- HfZrO4 in Pc, Ag on Hf's site, polar orthorhombic phase, Hf and Zr in alternate (001) planes, charge +1, spin 1, about C1 symmetry, nucleus: O with 1 Ag at 2.06 Å, 1 Hf at 2.20 Å and 2 Zr at 2.20 to 2.34 Å, 2.52 Å from the atom with the most spin: HSE06 (remark: a lower, rearranged state exists) smallest-magnitude principal value of the ¹⁷O hyperfine tensor -3.42 MHz, ¹⁷O A-tensor eigenvalue of intermediate magnitude -7.87 MHz, ¹⁷O principal hyperfine coupling constant (largest in magnitude) -22.3 MHz, core spin-polarisation contribution to A_iso(¹⁷O) 6.32 MHz
- diamond cubic Si in Fd-3m, complex of Te at a substitutional site and Ga at a substitutional site, total spin moment of 0 μB in the +1 charge state and 1 μB in the 0 charge state: HISS (remark: depends on the cell's size; such barriers missed their lab check, and real ones can be far lower) classical barrier to electron trapping by the defect in charge state +1, from configuration-coordinate curves 0.02 eV, Marcus barrier for electron capture in charge state +1 0.01 eV
- the reaction H2O* → OH* + H* on Rh(111) precovered with 3.0 CH2CHCH2 per nm², 1.01 nm² cell: rev-vdW-DF2 O-H separation at the saddle point for the dissociating bond 1.56 angstrom, absolute value of the transition-state imaginary frequency, frozen slab 449 cm^-1, Q_ads^TS (Bader, net) -0.33 e, ZPE(TS) − ZPE(reactant state) -0.15 eV
- amorphous Ga-Zn oxide (Ga:Zn = 5:1), O atom (bonded to 4 Ga; to 3 Ga without the defect; 3.25 Å from the defect) at interstitial H (charge -1; as a hydroxyl; nearest metals Ga at 2.3 Å, Ga at 2.5 Å, Ga at 2.6 Å, Zn at 2.7 Å and Ga at 2.9 Å): r2SCAN (remark: such values missed their lab check; a learned potential made the glass; metals trap two of the electrons; the sign means little, as η is near 1) ¹⁷O C_Q -3.55 MHz, EFG asymmetry parameter η 0.99
- amorphous Al₂O₃ bearing 7.2 OH groups per square nanometer, C atom (in a molecule with no bond to the surface; bonded to 3 C and Pt) of intact adsorbed Pt(MeCp)Me3, surface coverage 0.90 nm⁻²: HSE06 ΔSCF on r2SCAN+rVV10 geometries (remark: its lab check passed, but had no case like this; one small patch, and a learned potential made the glass; the surface is metastable, as it has a lower form) C 1s binding energy (referenced to the vacuum level of the adsorbate-free surface, calibrated to one measured line) 289.89 eV
- Mo in Im-3m, (100) cleavage with Ru replacing Mo atoms at the fracture plane, ruthenium sheet concentration 2.52/nm², equivalent to 1 in every 4 primitive planar cells, neutral supercell, split at an interlayer distance of 1.58 Å: PBEsol on rescaled r2SCAN geometries (remark: not checked against measurements; may be of another magnetic state) rigid ΔW_sep per Ru atom (doped minus pure crystal) -1.12 eV, maximum traction under rigid separation (estimated at the r2SCAN peak-traction opening) 40.2 GPa, peak traction change Δσ_max/σ_max,0 relative to the pure crystal (estimated at the r²SCAN peak opening) -4.8 %
- zircon-type ZrSiO₄, Si-site Be: HSE06 nearest-neighbor Be-O distance (charge state -1) 1.61 angstrom, off-center displacement of Be (charge state -1) 0.16 angstrom, nearest-neighbor Be-O distance (charge state -2) 1.64 angstrom, off-center displacement of Be (charge state -2) 0.01 angstrom
- zinc-blende ZnS in F-43m, B interstitial defect, at the lowest point of the migration energy curve: HSE06 (remark: a rival form or path lies close; not checked against measurements) relaxation volume in charge state +3 with the Fermi level at the valence band maximum 41.5 Å3, charge-state +3 relaxation volume, Fermi level pinned to the conduction band edge 71.9 Å3